Simulation summary

At the optB88-vdW on rev-vdW-DF2 geometries level, an ordered monolayer of the amine C18H39N (R-NH2 → RNH2*, R = octadecyl) on bare WC(0001), ending in W (Γ = 5.47 molecules nm⁻², 2/cell) (remark: not checked against measurements; noisy by about 0.05 eV) shows a work function of the uncoated surface of 5.08 eV. At the HSE06 on r2SCAN geometries level, an In atom (bonded to 6 O at 2.09 to 2.40 Å) in non-crystalline In-Ga oxide of metal composition In:Ga = 3:1 (defect-free quenched configuration #7) (remark: such values missed their lab check, which had only other elements; a learned potential made the glass; the sign means little, as η is near 1) shows a quadrupole coupling C_Q of ¹¹⁵In of -251 MHz. According to harmonic transition-state theory on r2SCAN+rVV10//rev-vdW-DF2, the elementary step CH3CH2OH* → CH2CH2OH* + H* on CH2CHCH2-covered Mo(110) with 2.7 preadsorbed CH2CHCH2 per nm² (periodic surface cell of 1.12 square nanometres) (remark: the same calculation in rev-vdW-DF2 missed its lab check on clean surfaces' barriers) has a log10 of the forward rate constant in s⁻¹ (200 °C) of 6.5, a log10 of the forward rate constant in s⁻¹ (300 °C) of 7.5, a log10 of the forward rate constant in s⁻¹ (400 °C) of 8.3 and a log10 of the backward rate constant in s⁻¹ (300 °C, per site at unit coverages) of 2.8. At the optB88-vdW//rev-vdW-DF2 level, the surface reaction O2(ad) → 2 O(ad) on Ir(211) with coadsorbed CH2CHCH2 (1.8 nm⁻²) (periodic surface cell of 1.09 square nanometres) (remark: not checked against measurements) shows a reaction energy (each species adsorbed separately) of -2.47 eV.